Simulation summary

Crystal  Space group  Functional  Remark  Magnetic moment per atom [μB/atom]
hexagonal sodium carbonate  P6_3/mmc  r²SCAN  -  0.0
LiSrP  P-62m  GGA-PBE  -  0.0
orthorhombic RbBiZrS4  Pmc2_1  r2SCAN+rVV10  -  0.0
tetragonal NiMnI  P4/nmm  r2SCAN+rVV10  -  0.0
orthorhombic U2Ru5B4  Pbam  r²SCAN  the magnetic order is undecided  0.3
Ba3MnSe4  I-43m  r²SCAN  -  0.0
VPO4·2H2O  P21/c  r2SCAN+U+rVV10  the magnetic order is undecided  0.2
rhombohedral silver antimony telluride  -  r2SCAN+rVV10  -  0.0
orthorhombic NiBC3N3  Imma  r²SCAN  the magnetic order is undecided  0.1
orthorhombic MgCd2S3  Cmc2_1  r2SCAN+rVV10  -  0.0
FeV2Se4  Pm  r²SCAN  -  0.0
orthorhombic Li2CrO3  Immm  r2SCAN+U  -  0.3
CdAu2Se2  C222  r2SCAN+rVV10  -  0.0
tetragonal Sc2ZrAg  P4/mmm  r²SCAN  -  0.0
trigonal RbBiAl2O6  P312  r2SCAN+rVV10  -  0.0
La2CrN3  Immm  r²SCAN  -  0.0
ThNF  R-3m  r2SCAN+rVV10  -  0.0
monoclinic Al4AsP3  Pm  HSEsol  -  0.0
tetragonal Zr4CoP  P4/mcc  r²SCAN  the magnetic order is undecided  0.0
trigonal CrVS3  P-31c  r²SCAN  the magnetic order is undecided  0.6
tetragonal EuPd2Au  P4/mmm  r²SCAN  -  0.0
cubic Cs2RbIrO6  Fm-3m  GGA-PBEsol  -  0.0
tetragonal RbAgBr3  I4/mmm  HSEsol  -  0.0
orthorhombic CrF3·H2O  Cmcm  GGA-PBE  -  0.4